We ran DFT (PBEsol) on neutral Te$_{\mathrm{Se}}$ (next to 4 Hg) in monoclinic CdHg$_5$Se$_2$Te$_4$ in Cm, no. 8 (36-atom cell, from the pure elements) and found that its formation energy is 0.1 eV.
We ran r2SCAN meta-GGA on neutral Vac$_{\mathrm{V}}$ in monoclinic VB$_3$ in C2/m, no. 12 (24-atom cell, V-rich) and found that its formation energy is 4.8 eV.
When neutral Cu$_{\mathrm{i}}$ in cubic Ba$_2$ZrGeO$_6$ in Fm$\bar{3}$m, no. 225 (40-atom cell, from the pure elements) is calculated with HSE06 hybrid DFT (remark: doubtful: it includes the strain energy of another functional's geometry), the formation energy is 7.3 eV.
We ran HSE06 hybrid DFT on neutral V$_{\mathrm{N}}$ in rhombohedral Zr$_3$CN in R3m, no. 160 (35-atom cell, from the pure elements) (remark: doubtful: it includes the strain energy of another functional's geometry) and found that its formation energy is 3.6 eV.